We ran DD-PBE0 on HSE06 geometries on the Ge–Y complex (GeAl–YAl) in w-aluminium nitride (charge 0, spin 1/2, about C1 symmetry, nucleus: Al with 4 N at 1.87 to 1.90 Å, 3.17 Å from the atom with the most spin) (remark: this charge is never the stable one) and found that its ²⁷Al nuclear quadrupole coupling constant (NQCC) is -1.95 MHz and its atomic spin population (Voronoi partitioning) is 0.011 electrons.
When the Ca–vacancy complex (CaAl–VO) in alpha-aluminium oxide (R$\bar{3}$c) (charge 0, spin 1/2, about C1 symmetry, nucleus: Al with 5 O at 1.83 to 1.96 Å, with the most spin) is calculated with r2SCAN on HSE06 geometries (remark: the sign means little, as η is near 1), the ²⁷Al nuclear quadrupole coupling constant (NQCC) is 2.48 MHz.